First-principles data

We ran LDA on r²SCAN+rVV10 geometries on a free-standing ZrO₂ slab (parent phase: monoclinic P21/c, orientation: (-111), cation layers: 6) (bare slab, 1 Be_Zr + 1 V_O per 44 Å² cell, Be in the topmost cation layer) (remark: not checked against measurements) and found that its E_sol(Be) per Be, wurtzite BeO absorbed, monoclinic ZrO₂ expelled is 1.159 eV per Be and its doping-induced change in the vacuum level difference (dopant-side surface minus opposite surface) is 0.23 eV.

We ran LDA on r²SCAN+rVV10 geometries on a free-standing (101) film of 6 cation layers cut from anatase (I41/amd) TiO2 (2×1 cell, bare, doped with 1 Be for Ti and 1 O vacancy per 39 Å² cell, dopants in the second cation layer) (remark: not checked against measurements) and found that its solution energy (taking up wurtzite BeO and giving off rutile TiO2) is 2.163 eV per Be and its doping-induced change in the vacuum level difference (dopant-side surface minus opposite surface) is 0.51 eV.

When a free-standing Hf₀.₅Zr₀.₅O₂ slab (parent phase: monoclinic P21/c, orientation: (-111), cation layers: 6) (layer-ordered Hf/Zr, no adsorbates, 1 Be on Hf sites with 1 O vacancy per 44 Å² cell, dopants in the middle layers) is calculated with LDA on r²SCAN+rVV10 geometries (remark: not checked against measurements), the E_sol(Be) per Be, wurtzite BeO absorbed, monoclinic HfO₂ expelled is 3.215 eV per Be and the absolute change in vacuum-level offset upon doping is 0.32 eV.